First-principles data

Crystal, Symmetry, Case, Method, Result
CdPb₃SSe₃, Imm2, under uniaxial strain of +2% in the [100] direction, r²SCAN+rVV10, longest S bond length in the first coordination shell 2.934 Å; mean transverse strain ε_trans -0.503 %
In₂Zr₃S₆, C2/m, ε_biax = -1.5% in the (010) plane, r²SCAN, longest S bond length in the first coordination shell 2.603 Å; strain perpendicular to the (010) plane 0.609 %